Simulation summary

At the PBE+D3 level, cubic ordered Sn0.75Si0.25C (P-43m, cubic) (-0.8% biaxial strain in the (001) plane) shows an effective mass of electrons of 0.49 m₀.
According to DFT-PBE, tetragonal Pb2ZrHfO6 (P4mm, tetragonal) has an effective mass of electrons of 0.33 m₀.
According to DFT-r2SCAN, 8H-ZnS (P63mc) has an effective mass of electrons of 0.20 m₀. Experiment gives ZnS (phase not stated) an electron mass of 0.28 m_e (at Γ).
At the GLLB-SC level, monoclinic SnPb3Se3Te (Pm, monoclinic) shows an effective mass of electrons of 0.18 m₀.